Calculated properties

## orthorhombic palladium monosilicide, (010) slab, 5.2 Å thick film
PBEsol results
density of states N(E) averaged over approximately EF ± 0.2 eV: 0.385 states/eV per atom

## WGeSi (C2/m, No. 12), (001) slab, 18.3 Å thick film
PBEsol results
vacuum work function: 4.89 eV

## ZnCd₂S₂Se (Imm2, No. 44), (010) slab, 18.2 Å thick film
HSE06@PBE results
theoretical minimum vertical band gap: 2.272 eV

## NiCoSi₂ (Pmc2₁, No. 26)
PBEsol results
mean atomic volume: 11.6 Å³/atom

## ordered Mg₀.₈Zn₀.₂O (R-3m, No. 166), neutral V_Mg (site 1 of 2), vs. pure elements, 40 atoms/cell
PET-OMat-S (machine-learned potential) results
defect formation energy: 7.26 eV

## InBP₂ (P3m1, No. 156), (11-20) slab, 3.7 Å thick film
PBE results
surface energy per unit area: 0.06 J/m2

## corundum (alumina)
PBE results
a: 4.800 angstrom
lattice constant c: 13.10 angstrom
mass per unit volume: 3.888 g cm⁻³
average nearest-neighbor distance: 1.872 angstrom
shortest interatomic distance d_min: 1.872 angstrom
measured: a = 4.758, c = 12.991 Å (sapphire, 298 K), density = 3.9 g/cm³ (Dupont fibre)

## tungsten mononitride (P6₃/mmc, No. 194), In_W (site 2 of 2), 1-in-16 replacement
PBEsol results
density of states N(E) averaged over approximately EF ± 0.4 eV: 0.319 states/eV per atom

## barium disulfide (C2/c, No. 15), neutral Liᵢ, barium-rich, 24 atoms/cell
PBEsol results
remark: doubtful: it includes the strain energy of another functional's geometry
defect formation energy: -0.91 eV

## δ′-niobium nitride (P6₃/mmc, No. 194), (11-20) slab, 5.9 Å thick film
PBEsol results
surface energy per unit area: 2.90 J/m2

## MoGeSi (I4mm, No. 107)
PBEsol results
C33: 425.2 GPa
C44: 175.8 GPa

## Al₂Ga₅As₇ (Cm, No. 8), neutral Asᵢ, supercell size: 42 atoms
PBE results
remark: doubtful
total magnetization of the cell: 0.333 μ_B
max. atomic spin moment ms: 0.044 μ_B

## ordered Sn₀.₅Ge₀.₅ (Pmma, No. 51)
AM05 results
theoretical bandgap: 0.00 eV

## NbW2CN2 (P-6m2), under -2.4% of biaxial strain in the (0001) plane (on the ordered crystal's own axes)
PBE results
density of states N(E) averaged over approximately EF ± 0.4 eV: 0.272 states/eV per atom

## NiO₈ICl (R3, No. 146), two-dimensional crystal, 1 ML
PBE0 results
remark: doubtful
ionization potential: 10.46 eV

## ordered In₀.₅Ga₀.₅P₀.₅As₀.₅ (C222, No. 21), neutral P_As, (110) biaxial strain ε = -2.4% (indexed on the ordered crystal's axes), 32 atoms per cell
r2SCAN results
theoretical largest energy gap near the Fermi level: 0.739 eV
theoretical energy gap between occupied and unoccupied states: 0.739 eV